DFT results

Crystal & Case & Functional & Remark & Transition-state Bader charge of the reacting C atom [e] & Transition-state Bader charge of the reacting H atom [e] \\
\hline
bare Ru(0001) & reaction RuCp2 → C10H9Ru* + H* (by C-H scission; RuCp2 = bis(cyclopentadienyl)ruthenium) at a full inhibitor layer of 3-hexyne (bound by hexyne → C6H9* + ½ H2; 3.2 per nm²), less one molecule per cell,, 1.57 nm² cell & r2SCAN+rVV10 & an unconfirmed saddle & -0.24 & -0.02 \\